First-principles data

| crystal | case | functional | remark | segregation energy at the most stable site, relative to a substitutional site in bulk Au (negative = favorable segregation) [eV] |
|---|---|---|---|---|
| F segregated at the Σ5 (210)[001] symmetric tilt grain boundary in fcc Au | one solute atom per 0.76 nm² | RPBE | the same calculation in r2SCAN missed its lab check | -0.34 |